Simulation summary

glassy Zn₂SiO₄, reaction Si-O + H2 → Si-H + H-O of one molecule with one Si-O bond, at one 1.6 Å bond picked for a low transition state, with the attacked Si bonded to 4 O, and the leaving O to 1 Si and 1 Zn at an angle of 109° to the bond by r2SCAN+rVV10 (remark: a learned potential made the glass; reducing the cations instead may be far more favourable; the highest of 2 saddles; rough, as the saddle's unstable mode wasn't resolved; a higher saddle may lie on the way) -> zero-point energy correction to the transition-state energy relative to the free gas and the empty glass 0.17 eV
(0001) surface of α-quartz SiO₂ with 9.7 F per nm², etch step (*O)2SiF2 + Cl(g) → (*O)SiClF2 + *O• (Cl• breaking the Si-O back bond, from the Si side), 1.44 nm² cell by r2SCAN+rVV10 (remark: without the halogen atom's spin-orbit coupling) -> zero-point vibrational energy correction to the TS energy, with separated reactants as the zero of energy -0.04 eV, zero-point energy contribution to the adsorption energy prior to reaction 0.01 eV, reaction ZPE change, ΔZPE_rxn (product minus separated reactants) -0.02 eV
amorphous Nb2O5, reaction Nb-O + CH3OH → Nb-OCH3 + H-O of one molecule with one Nb-O bond, at one 3.39 Å bond picked for a low transition state, with the attacked Nb bonded to 5 O, and the leaving O to 2 Nb at angles of 113° and 134° to the bond by r2SCAN+rVV10 (remark: a learned potential made the glass; other bonds change too; rough, as the saddle's unstable mode wasn't resolved; the attacked bond doesn't fully break; counted from a lower form of the glass) -> zero-point energy correction to the transition-state energy relative to the free gas and the empty glass 0.00 eV
amorphous Si₃N₄ surface terminated with 4.3 NH₂ and 4.3 NH per nm², etch step (*N)2(*NH)SiF + HCl(g) → (*N)2SiClF···*NH2 (HCl adding across the Si-N back bond (to *NH)), at the Si that starts bonded to F at 1.61, N at 1.70, N at 1.78 and N at 1.82 Å, 1.16 nm² cell by r2SCAN+rVV10 (remark: one patch of a glass that a learned potential made; one site of one small amorphous model; other bonds change too; the surface is metastable, as it has a lower form) -> change in zero-point energy from the separated reactants to the transition state 0.17 eV